Computed values

β-trisilicon tetranitride, gold dopant on a silicon site (Au_Si), charge +1, spin 1, about C1 symmetry, nucleus: Si with 4 N at 1.70 to 1.77 Å, 1.77 Å from the atom with the most spin | hybrid DFT (HSE06) (remark: the isotropic part lacks core polarization) | smallest-magnitude principal value of the ²⁹Si hyperfine tensor 8.41 MHz | intermediate-magnitude principal value of the ²⁹Si hyperfine tensor 9.18 MHz | ²⁹Si HF tensor principal value Aii (largest in magnitude) 9.31 MHz
elemental silicon, interstitial ruthenium (Ruᵢ), charge 0, spin 1, about Td symmetry, nucleus: Si with 4 Si at 2.35 to 2.39 Å and 1 Ru at 2.74 Å, 2.74 Å from the atom with the most spin, mean of 6 alike | hybrid DFT (HSE06) (remark: the isotropic part lacks core polarization) | smallest-magnitude principal value of the ²⁹Si hyperfine tensor 0.13 MHz | intermediate-magnitude principal value of the ²⁹Si hyperfine tensor -1.02 MHz | ²⁹Si HF tensor principal value Aii (largest in magnitude) -1.51 MHz
zinc-blende Si₀.₅Ge₀.₅, interstitial boron (Bᵢ), an ordered alloy, charge 0, spin 1/2, about Cs symmetry, nucleus: Si with 1 B at 1.95 Å and 3 Ge at 2.38 to 2.45 Å, 3.31 Å from the atom with the most spin | hybrid DFT (HSE06) (remark: this charge is never the stable one; the isotropic part lacks core polarization) | smallest-magnitude principal value of the ²⁹Si hyperfine tensor -68.7 MHz | intermediate-magnitude principal value of the ²⁹Si hyperfine tensor -69.5 MHz | ²⁹Si HF tensor principal value Aii (largest in magnitude) -75.3 MHz
4H-SiC (space group P63mc), B on Si's site next to a vacancy of C, 4H polytype, charge 0, spin 1/2, on the hexagonal site of C and the quasi-cubic site of Si, about Cs symmetry, nucleus: Si with 3 C at 1.88 to 1.93 Å, 3.11 Å from the atom with the most spin, mean of 2 alike | hybrid DFT (HSE06) (remark: the isotropic part lacks core polarization) | smallest-magnitude principal value of the ²⁹Si hyperfine tensor -43.4 MHz | intermediate-magnitude principal value of the ²⁹Si hyperfine tensor -46.8 MHz | ²⁹Si HF tensor principal value Aii (largest in magnitude) -72.5 MHz
quartz (silicon dioxide) (space group #154), arsenic–oxygen complex (As_Si–Oᵢ), charge 0, spin 1/2, about C1 symmetry, nucleus: Si with 4 O at 1.61 to 1.62 Å, 3.02 Å from the atom with the most spin | hybrid DFT (HSE06) (remark: the isotropic part lacks core polarization) | smallest-magnitude principal value of the ²⁹Si hyperfine tensor 0.50 MHz | intermediate-magnitude principal value of the ²⁹Si hyperfine tensor 0.55 MHz | ²⁹Si HF tensor principal value Aii (largest in magnitude) -0.87 MHz
sinoite (disilicon dinitride oxide), vacancy–vacancy complex (V_O–V_O), charge -1, spin 1/2, about Cs symmetry, nucleus: Si with 1 O at 1.64 Å and 3 N at 1.72 to 1.74 Å, 3.07 Å from the atom with the most spin, mean of 2 alike | hybrid DFT (HSE06) (remark: the isotropic part lacks core polarization) | smallest-magnitude principal value of the ²⁹Si hyperfine tensor -14.8 MHz | intermediate-magnitude principal value of the ²⁹Si hyperfine tensor -14.9 MHz | ²⁹Si HF tensor principal value Aii (largest in magnitude) -16.8 MHz